First-principles data

Q: What does PBE give for an atomically thin sheet of ordered W0.5Mo0.5Te2?
A: The conduction band minimum below the vacuum level is 3.7 eV.